Computed values

r2SCAN+rVV10 + harmonic transition-state theory on rescaled r2SCAN geometries and vibrations run on Ta2N [P-31m], C migration by the interstitial mechanism, at rest C takes a site of N and pushes that atom out, in the fastest direction, within the (001) plane, under 1 bar each of CH4 and H2, as if the solution stayed dilute and no compound formed (remark: not checked against measurements; the lowest interstitial has a host atom off its site, which may take a high barrier to reach; in the undisturbed crystal it would dissolve less, bind to vacancies more strongly and perhaps move faster; reaching this path from the most stable site may cost more; beyond the dilute limit, so only a formal value) finished: log10 of the permeability in atoms/(m s) (100 °C) = -22.9, log10 of the permeability in atoms/(m s) (400 °C) = -0.7, log10 of the permeability in atoms/(m s) (800 °C) = 9.8
PBEsol on HSE06 geometries run on m-HfO₂, Sn–N complex (Sn_Hf–N_O), charge 0, spin 1/2, on the O site with 3 Hf at a mean 2.08 Å, about C1 symmetry, nucleus: O with 3 Hf at 2.03 to 2.14 Å, 2.87 Å from the atom with the most spin (remark: this charge is never the stable one) finished: isotropic ¹⁷O hyperfine coupling a = -5.62 MHz, axial ¹⁷O hyperfine coupling b (A∥ = a + 2b) = -6.00 MHz, quadrupole coupling eQVzz/h of ¹⁷O = -0.71 MHz, net spin on the atom (in its Voronoi cell) = 0.038 electrons